{"formula": "SiGe", "sg": "R-3m", "case": "+2% uniaxial strain along [11-20]", "xc": "PET-OMat-S (machine-learned potential)", "lowest Γ-point phonon frequency excluding acoustic modes (imaginary reported as negative) [cm-1]": 76.33}
{"formula": "BAlAsSb", "sg": "R3m", "xc": "PET-OMat-S (machine-learned potential)", "lowest Γ-point phonon frequency excluding acoustic modes (imaginary reported as negative) [cm-1]": 77.53}
{"formula": "HfZrC2", "sg": "P4/mmm", "case": "-1.2% uniaxial strain along [001]", "xc": "PET-MAD-S 1.6 (machine-learned potential)", "lowest Γ-point phonon frequency excluding acoustic modes (imaginary reported as negative) [cm-1]": 166.9}
{"formula": "LiNbO3-type TiMgO3", "xc": "MACE-MPA-0 (machine-learned potential)", "lowest Γ-point phonon frequency excluding acoustic modes (imaginary reported as negative) [cm-1]": 227.4}
{"formula": "ScPO4", "sg": "I-4", "case": "+2.4% biaxial strain in the (001) plane", "xc": "PET-OMAD-S (machine-learned potential)", "lowest Γ-point phonon frequency excluding acoustic modes (imaginary reported as negative) [cm-1]": 61.36}
{"formula": "GaScCu2O4", "sg": "P-3m1", "xc": "GGA-PBEsol", "lowest Γ-point phonon frequency excluding acoustic modes (imaginary reported as negative) [cm-1]": 50.46, "average electronic part of the relative permittivity": 6.064, "directionally averaged long-wavelength refractive index": 2.463}
{"formula": "NbZrSr2O6", "sg": "P4/mmm", "xc": "SevenNet-0 (machine-learned potential)", "lowest Γ-point phonon frequency excluding acoustic modes (imaginary reported as negative) [cm-1]": -38.65}
{"formula": "CdI2-type HfSe2", "xc": "DFT-LDA", "lowest Γ-point phonon frequency excluding acoustic modes (imaginary reported as negative) [cm-1]": 97.66}
{"formula": "Sc2YLaO6", "sg": "R32", "xc": "SevenNet-l3i5+D3(BJ) (machine-learned potential)", "lowest Γ-point phonon frequency excluding acoustic modes (imaginary reported as negative) [cm-1]": -140.6}
{"formula": "Al3Sn", "sg": "Pm-3n", "xc": "GGA-PBE", "lowest Γ-point phonon frequency excluding acoustic modes (imaginary reported as negative) [cm-1]": -53.01}
{"formula": "ZrAsBr", "case": "2D sheet", "xc": "GGA-PBE", "lowest Γ-point phonon frequency excluding acoustic modes (imaginary reported as negative) [cm-1]": 81.33}
{"formula": "HfSiC2", "sg": "P3m1", "xc": "GGA-PBE", "lowest Γ-point phonon frequency excluding acoustic modes (imaginary reported as negative) [cm-1]": 33.15}
{"formula": "Pb3SnC4", "sg": "P3m1", "xc": "MACE-MPA-0 (machine-learned potential)", "lowest Γ-point phonon frequency excluding acoustic modes (imaginary reported as negative) [cm-1]": 42.58}
{"formula": "TaS2", "case": "2D sheet", "xc": "GGA-PBE", "lowest Γ-point phonon frequency excluding acoustic modes (imaginary reported as negative) [cm-1]": 219.0}
{"formula": "Fe2Co3Cu3", "sg": "P-4m2", "xc": "EAM (force field)", "lowest Γ-point phonon frequency excluding acoustic modes (imaginary reported as negative) [cm-1]": 133.8}
{"formula": "GaInSeTe", "sg": "Ima2", "xc": "PET-OMat-S (machine-learned potential)", "lowest Γ-point phonon frequency excluding acoustic modes (imaginary reported as negative) [cm-1]": -47.60}